Computed values

Co2Ge (P4/nmm), (001) surface, 5.8 Å film | r²SCAN+rVV10 | surface energy 1.42 J/m²
CoAl5 (P-3m1), (10-10) surface, 12.1 Å film | PBEsol+SOC | net magnetic moment 0.07 μB per atom
Y₆MoO₁₂ (No. 148) | r²SCAN0 | calculated widest gap near the Fermi level 4.622 eV | calculated gap between filled and empty levels 4.622 eV
Hg2Zn4S5Se (P3m1), neutral Hg vacancy (site 2 of 2), 36-atom cell | PBEsol (remark: doubtful: the moment doesn't fit the electron count, so bands are partly filled on this k-mesh) | net spin moment of the cell 0.715 μB | largest spin moment on one atom 0.100 μB